Calculated properties

We ran DFT-r2SCAN on cubic KLuSe2 [Fd-3m] and found that its calculated density is 5.62 g/cm^3, its E_compound − E_competing phases is 46 meV atom⁻¹ and its cohesive energy per atom is 4.50 eV per atom. We ran DFT-r2SCAN on monoclinic B2BaF2O3 [P21] and found that its calculated density is 4.65 g/cm^3, its E_compound − E_competing phases is -10 meV atom⁻¹ and its cohesive energy per atom is 6.25 eV per atom. When tetragonal CsHS2V2 [P4/mmm] is calculated with r2SCAN+rVV10, the calculated density is 4.40 g/cm^3, the E_compound − E_competing phases is -71 meV atom⁻¹ and the cohesive energy per atom is 4.32 eV per atom. Experiment gives Cl4CsI (phase not stated) a density of 3.374 g/cm³. We ran DFT-PBE on tetragonal Cl4CsI [I4/mcm] and found that its calculated density is 2.70 g/cm^3, its E_compound − E_competing phases is -79 meV atom⁻¹ and its cohesive energy per atom is 2.21 eV per atom. We ran PBE+U on monoclinic Cu2Ni3O5 [C2/m] and found that its calculated density is 6.36 g/cm^3. We ran r2SCAN+rVV10 on monoclinic BiBrCdTe2 [C2/m] and found that its calculated density is 6.79 g/cm^3, its E_compound − E_competing phases is 60 meV atom⁻¹ and its cohesive energy per atom is 2.57 eV per atom. Experiment gives ClO4Rb (orthorhombic, Pnma) a density of 3.014 g/cm³ (single crystal). We ran DFT-r2SCAN on cubic ClO4Rb and found that its calculated density is 2.79 g/cm^3, its E_compound − E_competing phases is 53 meV atom⁻¹ and its cohesive energy per atom is 2.94 eV per atom. When Bi2Se2Te (R-3m) is measured, the density is 7.94 g/cm³ (tetradymite structure, from X-ray cell). When tetradymite-type Bi2Se2Te is calculated with r2SCAN+rVV10, the calculated density is 7.55 g/cm^3, the E_compound − E_competing phases is 41 meV atom⁻¹ and the cohesive energy per atom is 2.95 eV per atom. Measurements on O4WZn (P2/c) find a density of 7.8 g/cm³ (experimental density). We ran DFT-r2SCAN on cubic O4WZn [F-43m] and found that its calculated density is 3.37 g/cm^3 and its cohesive energy per atom is 5.53 eV per atom. We ran DFT-r2SCAN on LuOs2IrB2 [Cmmm] (no spin) and found that its calculated density is 16.23 g/cm^3, its cohesive energy per atom is 7.18 eV per atom and its Fermi-level density of states is 0.56 per eV per atom. When Ca2FeF6 [P-3m1] is calculated with DFT-r2SCAN, the calculated density is 3.69 g/cm^3, the E_compound − E_competing phases is 48 meV atom⁻¹ and the cohesive energy per atom is 5.14 eV per atom. In the lab, Ca3O8V2 (II, trigonal, R3c) shows a density of 3.177 g/cm³ (X-ray). When rhombohedral Ca3O8V2 [R-3m] is calculated with DFT-r2SCAN, the calculated density is 3.51 g/cm^3, the E_compound − E_competing phases is 2 meV atom⁻¹ and the cohesive energy per atom is 6.02 eV per atom.